DFT results

compound; symmetry; case; functional; result
orthorhombic Co₄Ni₃Cu; Pmmm; at 4 GPa; AM05; net magnetic moment 1.03 μB per atom
AgCuIn4; I422; +3% uniaxial strain along [001]; r²SCAN+D3(BJ); computed band gap 0.00 eV
Ca2AsCl; P3m1; -1.5% biaxial strain in the (0001) plane; PBE; computed band gap 1.71 eV
trigonal ordered Sn₀.₀₆₂₅Ge₀.₅₆₂₅Si₀.₃₇₅; P3m1; -2.4% biaxial strain in the (0001) plane; PBE; strain normal to the (0001) plane 1.029 %